{"formula": "Mn5Co3B8", "sg": "Cm", "xc": "r²SCAN", "mean distance between the manganese site and the 7 closest atoms [Å]": 2.164}